We ran r²SCAN+rVV10 shifted to the HSE06 gap on AsIn2LiSe2 in I-4m2 and found that its refractive index at 589 nm (across c) is 2.97 and its refractive index at 589 nm (along c) is 2.96.
We ran r²SCAN on ZnTiWO6 in P-31c and found that its cohesive energy with spin-orbit coupling is 5.86 eV/atom.
When AgAu4La5 in P4/mmm is calculated with r²SCAN, the reflectance (450 nm) is 49 %, the reflectance (550 nm) is 68 %, the reflectance (633 nm) is 57 % and the reflectance (650 nm) is 56 %.
We ran HSE06 on Cl6InPbPu in P-31c and found that its theoretical band gap is 3.07 eV.
When Ag2Al2Ca in P4/nmm is calculated with r²SCAN, the interband ε2 (0.5 eV) is 87, the interband ε2 (0.75 eV) is 43, the interband ε2 (1 eV) is 21, the interband ε2 (1.25 eV) is 16, the interband ε2 (1.5 eV) is 13 and the interband ε2 (2 eV) is 12.
We ran r²SCAN on Nb2RuTa3 in Imma and found that its energy of formation is -0.21 eV per atom.
When MoNb3Se8 in Pm is calculated with HSE06, the theoretical least direct gap is 0.57 eV.
When Ba2Ag3AlSn4 in P-4m2 is calculated with r²SCAN, the wavelength (dip in reflectance) is 620 nm and the reflectance (dip in reflectance) is 46 %.